DFT results

- kesterite Ag<sub>2</sub>ZnSiS<sub>4</sub>: HSE06 computed minimum direct band gap 2.995 eV [observed: Ag2ZnSiS4 (Pc): optical gap 3.28 eV]